DFT results

Fe5Co6Si [Immm] by r2SCAN -> distance between the nearest cobalt and silicon atoms 2.44 Å, distance between the nearest iron and cobalt atoms 2.44 Å
CaYAuZn [P4mm] by r2SCAN -> distance between the nearest yttrium and gold atoms 3.02 Å, distance between the nearest yttrium and zinc atoms 3.06 Å, distance between the nearest calcium and zinc atoms 3.21 Å
CsCdPdF6 [Imma] by r2SCAN -> distance between the nearest palladium and fluorine atoms 1.96 Å, distance between the nearest cadmium and fluorine atoms 2.16 Å, distance between the nearest cesium and fluorine atoms 3.06 Å
monoclinic Na4Co7(PO4)6 [Cm] by r²SCAN+U -> distance between the nearest phosphorus and oxygen atoms 1.51 Å, distance between the nearest cobalt and oxygen atoms 1.98 Å, distance between the nearest sodium and oxygen atoms 2.28 Å
monoclinic Ti3Zn2Al4 [C2/m] by r2SCAN -> distance between the nearest zinc and aluminum atoms 2.44 Å, distance between the nearest titanium and zinc atoms 2.84 Å, distance between the nearest titanium and aluminum atoms 2.85 Å
monoclinic NbV2Se6 [C2/m] by r²SCAN+rVV10 -> distance between the nearest vanadium and selenium atoms 2.44 Å, distance between the nearest niobium and selenium atoms 2.56 Å
hexagonal Sc3Ru3SiP2 [P-62m] by r2SCAN -> distance between the nearest ruthenium and silicon atoms 2.43 Å, distance between the nearest ruthenium and phosphorus atoms 2.53 Å, distance between the nearest scandium and phosphorus atoms 2.68 Å
tetragonal Rh3Ga [I4/mmm] by r2SCAN -> distance between the nearest rhodium and gallium atoms 2.67 Å, minimum Rh–Rh interatomic distance 2.67 Å
AcZnGeI [R-3m] by r²SCAN+rVV10 -> distance between the nearest zinc and germanium atoms 2.60 Å, distance between the nearest actinium and germanium atoms 3.10 Å, distance between the nearest actinium and iodine atoms 3.40 Å
triclinic Fr3SbH2 [P-1] by r²SCAN+rVV10 -> distance between the nearest antimony and hydrogen atoms 1.74 Å, distance between the nearest francium and hydrogen atoms 3.13 Å
Mg3Pd2Au2 [C2/m] by r2SCAN -> distance between the nearest magnesium and palladium atoms 2.71 Å, distance between the nearest magnesium and gold atoms 2.77 Å
rhombohedral CsK2LaBr6 [R3] by r²SCAN+rVV10 -> distance between the nearest lanthanum and bromine atoms 2.95 Å, distance between the nearest potassium and bromine atoms 3.18 Å, distance between the nearest cesium and bromine atoms 3.49 Å